Calculated properties

r2SCAN with HSE06 band edges predicts that largely disordered Ca3Zn on amorphous HfSiO4 (remark: a learned potential made the glass; doubtful) has a Schottky barrier Φ$_p$ of 5.101 eV.

r2SCAN+rVV10 predicts that monoclinic MoTe$_2$(001) on top of BaPd(111) has a work of separation of 0.98 J/m^2, a shortest nearest-neighbour distance across the interface of 2.67 angstrom and a work function difference (MoTe$_2$ minus BaPd) of 2.17 eV.

r2SCAN+rVV10 gives I-42d SiO2(100) on Im-3m Fe(110) (remark: an idealized interface; this method failed its lab check) a relaxed-ion interfacial 1/C of -1.7 m²/F and an additional equivalent oxide thickness (EOT) including ionic relaxation of -0.6 angstrom.

r²SCAN gives the a-Al$_2$O$_3$–crystalline HfTaC$_2$ interface, interfacial oxygen 4.5 nm⁻² (remark: a learned potential made the glass) a vacuum work function of the electrode cleaved from the insulator of 4.646 eV.

r2SCAN with HSE06 band edges gives the interface between Pb and InAlAs$_2$(110) (remark: this method failed a lab check: a barrier's change between two contacts on one III–V crystal; this method failed a lab check: a barrier's change between two nitrides or other such compounds on Si or Ge) a Schottky barrier Φ$_n$ of 0.83 eV and a Schottky barrier Φ$_p$ of 0.53 eV.

r2SCAN with HSE06 band edges gives the interface between C$_{49}$-TiSi$_2$ and BeTe(001) (remark: this method failed a lab check: a barrier's change between two contacts on one III–V crystal; this method failed a lab check: a barrier's change between two nitrides or other such compounds on Si or Ge) a Schottky barrier Φ$_n$ of 1.53 eV and a Schottky barrier Φ$_p$ of 0.88 eV.

r2SCAN with HSE06 band edges predicts that the interface between MgRh and In$_2$AsP(001) (remark: this method failed its lab check) has a Schottky barrier Φ$_n$ of -0.01 eV and a Schottky barrier Φ$_p$ of 0.76 eV.

r2SCAN+rVV10 predicts that hexagonal BN(0001) on top of rock-salt NbN(100) (remark: an idealized interface; this method failed its lab check) has a relaxed-ion interfacial 1/C of -0.8 m²/F and an additional equivalent oxide thickness (EOT) including ionic relaxation of -0.3 angstrom.